Calculations on P_O (next to 3 Hf and 3 Zr) in Hf₃Zr₉O₄ (R32) (substitution level 1/8) with r2SCAN+D3(BJ) yield a substitution energy of 3.95 eV.